Simulation summary

## half-Heusler AlLiSi
r²SCAN results
energy of the ZrBeSi-type phase relative to this phase: 181 meV per atom